crystal, space group, system, theory, remark, result
Al, "Fm3̄m, #225", substitutional beryllium impurity, r2SCAN meta-GGA, -, relaxation volume (216-site supercell) -6.8 Å³; distance from the defect atom to the nearest Al atom 2.77 Å
B4 ZnO, -, "fluorine interstitial, in the lowest form on its migration path", HSE06 hybrid DFT, a rival form or path lies close; not checked against measurements, "relaxation volume (charge -1, Fermi level at the valence band top) 6.4 Å³; relaxation volume (charge -1, Fermi level at the conduction band bottom) 3.8 Å³"
monoclinic HfO₂, "P2₁/c, #14", "magnesium atom occupying a hafnium lattice site, in its lowest form at each charge", DD-r2SCAN, not checked against measurements, relaxation volume (charge 0) 0.5 Å³; slope of the formation energy with tensile biaxial strain in the (001) plane (charge 0) 24 meV/%; slope of the formation energy with tensile strain under uniaxial stress along [100] (charge 0) -40 meV/%
theta-Al₂O₃, -, "aluminum vacancy defect, in its lowest form at each charge", HSE06 hybrid DFT, not checked against measurements, "relaxation volume (charge -1, Fermi level at the valence band top) -2.5 Å³; relaxation volume (charge -1, Fermi level at the conduction band bottom) -9.7 Å³"
diamond cubic Si, -, "substitutional palladium impurity, in its lowest form at each charge", r2SCAN meta-GGA, -, "relaxation volume (charge +1, Fermi level at the valence band top) -1.0 Å³; relaxation volume (charge +1, Fermi level at the conduction band bottom) -3.8 Å³; slope of the formation energy with tensile biaxial strain in the (001) plane (charge +1, Fermi level at the valence band top, minimum over orientations) -34 meV/%; slope of the formation energy with tensile biaxial strain in the (001) plane (charge +1, Fermi level at the valence band top, maximum over orientations) 28 meV/%; slope of the formation energy with tensile strain under uniaxial stress along [110] (charge +1, Fermi level at the valence band top, minimum over orientations) -64 meV/%; slope of the formation energy with tensile strain under uniaxial stress along [110] (charge +1, Fermi level at the valence band top, maximum over orientations) 32 meV/%"
beta-Si₃N₄, -, "hydrogen-carbon pair (Hᵢ–C_Si), in its lowest form at each charge", HSE06 hybrid DFT, not checked against measurements, "relaxation volume (charge -1, Fermi level at the valence band top) -3.1 Å³; relaxation volume (charge -1, Fermi level at the conduction band bottom) -5.3 Å³; slope of the formation energy with tensile biaxial strain in the (001) plane (charge -1, Fermi level at the valence band top) -65 meV/%; slope of the formation energy with tensile strain under uniaxial stress along [100] (charge -1, Fermi level at the valence band top, minimum over orientations) -78 meV/%; slope of the formation energy with tensile strain under uniaxial stress along [100] (charge -1, Fermi level at the valence band top, maximum over orientations) 44 meV/%"
CoAl, "Pm3̄m, #221", "boron trapped by the aluminum vacancy, B next to 8 Co and 6 Al", r2SCAN meta-GGA, "run without spin, though r2SCAN would give the crystal moments; rough, from a coarse k-mesh", relaxation volume -7.6 Å³
4H-SiC, "P6₃mc, #186", "zinc interstitial, in the lowest form on its migration path", DFT (PBEsol), a rival form or path lies close; not checked against measurements, relaxation volume (charge 0) 15.0 Å³
wurtzite GaN, P63mc, "B on Ga's site next to Li on Ga's site, in its lowest form at each charge", r2SCAN meta-GGA, not checked against measurements, "relaxation volume (charge -1, Fermi level at the valence band top) -10.9 Å³; relaxation volume (charge -1, Fermi level at the conduction band bottom) -16.6 Å³; slope of the formation energy with tensile biaxial strain in the (001) plane (charge -1, Fermi level at the valence band top) 217 meV/%; slope of the formation energy with tensile strain under uniaxial stress along [100] (charge -1, Fermi level at the valence band top, minimum over orientations) 49 meV/%; slope of the formation energy with tensile strain under uniaxial stress along [100] (charge -1, Fermi level at the valence band top, maximum over orientations) 93 meV/%"
C54 TiSi₂, -, phosphorus atom occupying a silicon lattice site, DFT (PBEsol), not checked against measurements, relaxation volume -1.8 Å³; slope of the formation energy with tensile biaxial strain in the (001) plane 19 meV/%; slope of the formation energy with tensile strain under uniaxial stress along [100] 8 meV/%
InGaZnO₄, "P2/m, #10", "sulfur interstitial, with its cations ordered, in the lowest form on its migration path", HSE06 hybrid DFT, a rival form or path lies close; not checked against measurements, "relaxation volume (charge +2, Fermi level at the valence band top) 23.0 Å³; relaxation volume (charge +2, Fermi level at the conduction band bottom) 30.4 Å³"
zincblende GaAs, -, "vacancy-titanium pair (Vac_Ga–Ti_Ga), in the lowest form on its migration path", HSE06 hybrid DFT, a rival form or path lies close; the same calculation in r2SCAN missed its lab check, "relaxation volume (charge -2, Fermi level at the valence band top) -10.1 Å³; relaxation volume (charge -2, Fermi level at the conduction band bottom) -47.6 Å³"